Calculated properties

Cs2Sn2Br3Cl2I (space group #38) was studied in PBEsol (remark: doubtful: the cell and its end members may not have kept one structure), where its energy of mixing ΔE_mix (reference states: Cs2Sn2Cl5I and Cs2Sn2Br5I, both in space group Amm2) equals 2.691 meV atom⁻¹.